## SrSb2 (space group #11)
r2SCAN+rVV10 results
formation energy: -0.82 eV per atom

## CaO3 (space group #41)
r2SCAN meta-GGA results
shear modulus: 29 GPa
Young's modulus: 78 GPa

## SrCoGe3 (space group #107)
the RPA on the rivals' mixture (on r2SCAN's orbitals) results
energy above the rivals' mixture by the RPA: 23 meV per atom

## BaMg2Si2O7 (space group C2/c)
r2SCAN meta-GGA results
bulk modulus: 69 GPa